First-principles data

Task: estimate the HSE06 result for Nb replacing Ti (Nb_Ti) in Sr2TiO(PO4)2 in Cc (remark: further charges may be stable).
Answer: (0/+) donor level above the valence band 3.54 eV and (0/+) donor level below the conduction band 1.00 eV

Task: estimate the HSE06 result for the (100) surface of CdZn3Se4 in P-4m2 (ending in CdZnSe2 over Zn2Se2, from the bulk band edges).
Answer: ionization energy 6.20 eV

Task: estimate the r2SCAN+rVV10 result for the (010) surface of C6H6CdN10O2S in P-1 (ending in H over half a plane of H and O).
Answer: energy per unit area to cleave the crystal 15.0 meV/Å² and half the trace of the surface stress tensor (tensile positive) 0.1 N/m

Q: What does r2SCAN+rVV10 give for AgCd2GaSe4(110) in I-42m (terminated by AgGaSe2 over Se, from the bulk band edges)?
A: The electron affinity is 4.92 eV.